Calculated properties

Compound; System; Theory; Remark; Result
gas-phase dissociative electron attachment e⁻ + SiMe2(OEt) → SiMe2⁻ + OEt; -; PBE0-D3(BJ)//ωB97X-D3(BJ); "not checked against measurements; a structure keeps a stray imaginary mode"; 0 K thermochemical threshold energy 3.17 eV
hydroxylated (-111) surface of monoclinic HfO₂ with 2.3 terminal OH/nm² and 2.3 bridging OH/nm²; "band of the O-C stretch of CH3 bonded to O (mixed with the rock of CH3 bonded to O; the higher in wavenumber of 2 such; one mode per cell) at the reacting site after the step O-H* + Hf(OMe)4 → O-Hf(OMe)3* + MeOH, in-plane cell area of 1.3 nm²"; rev-vdW-DF2; "not checked against measurements; the product may have lower forms"; IR intensity per cell with the field normal to the surface 300 km/mol
methylated amorphous SiO2 (a model of SiOCH), with 2.8 Si-CH3 and 1.4 OH per nm²; "reaction CoCp(CO)2 → Co(C5H5)(CO)* + CO (CoCp(CO)2 = dicarbonyl(cyclopentadienyl)cobalt) at a full inhibitor layer of bis(dimethylamino)dimethylsilane (bound by SiMe2(NMe2)2 + H* → SiC4H12N* + C2H7N; 0.7 per nm²), 1.45 nm² cell"; optB88-vdW//r²SCAN+rVV10; "not checked against measurements; one patch of a glass that a learned potential made; the slab may have a lower form"; "apparent activation energy relative to the separated reactants 1.72 eV; activation barrier from the adsorbed state 2.46 eV; ETS(inhibited) − ETS(uninhibited), each at its best site 0.70 eV; reaction energy from the separated reactants to the adsorbed products 1.53 eV; overall reaction energy, separated reactants to separated products 1.72 eV"
gaseous nPrOH; name: 1-propanol; ωB97X-D3(BJ); -; "CH₃ group charge (Hirshfeld) 0.01 e; lowest net Hirshfeld charge on any CH₂ fragment 0.00 e; highest net charge on an individual CH₂ group from Hirshfeld population analysis 0.06 e; OH group charge (Hirshfeld) -0.06 e"